(101)-oriented α-cristobalite SiO2 with a single-silanol surface concentration of 4.9 × 10¹⁴ cm⁻², N atom (in C6H19GaN3; bonded to H, 2 C and Ga; donating an H bond to O) of reacted Ga(NMe2)3 (turned into C6H19GaN3 (with H from the slab, on O)), coverage 0.61 per nm² by HSE06 ΔSCF on r2SCAN+rVV10 geometries (remark: not checked against measurements; other products may be lower) -> core-level N 1s binding-energy shift (relative to N bonded to 2 C and Ga in gaseous Ga(NMe2)3) 2.94 eV
β-Si3N4, V_N, charge +1, on the N site with 3 Si at 1.73 Å, atom: N with 3 Si at 1.72 to 1.75 Å, 2.8 Å from the defect by HSE06 ΔSCF on r2SCAN geometries (remark: such values missed their lab check) -> core-level N 1s binding-energy shift (relative to the same site in the perfect crystal) 0.62 eV, core-level N 1s binding-energy shift (relative to the mean over N's sites in the perfect crystal) 0.72 eV